CH$_3$CH$_2$CH* dissociation to CH$_3$CH$_2$C* + H* at the (100) surface of rhodium
functional: harmonic transition-state theory on RPBE//rev-vdW-DF2
log₁₀ of the forward rate constant k$_f$ (s⁻¹) at 200 °C: 12.2
log₁₀ of the forward rate constant k$_f$ (s⁻¹) at 300 °C: 12.4
log₁₀ of the forward rate constant k$_f$ (s⁻¹) at 400 °C: 12.5
log10 k$_b$ (s⁻¹ per site, unit coverages) at 300 °C: 5.5

clean m-ZrO$_2$ (001) surface, etch step *OH + *OH → *O + H2O(g) (H2O forming from OH and a neighbouring OH; once the site has reacted with 2 HF), 1.07 nm² surface cell
functional: r2SCAN+rVV10
remark: not checked against measurements; other bonds change too; the initial surface may have a lower form; the surface is metastable, as it has a lower form
reaction energy (to the separated products, at the best site found): 2.01 eV